With LAK on r2SCAN geometries, we obtain for an O atom (bonded to 1 In, 1 Ga and 2 Zn; 2.97 Å from the defect) at an O vacancy holding one H (charge +1; as H on metal; the missing O was bonded to 1 In and 2 Zn; nearest metals Zn at 2.0 Å, In at 2.1 Å, Zn at 2.3 Å, Ga at 2.8 Å and Ga at 3.0 Å) in InGaZnO<sub>4</sub> with an amorphous structure (remark: such values missed their lab check; a learned potential made the glass) a nuclear quadrupole coupling constant C_Q of ¹⁷O of 3.30 MHz.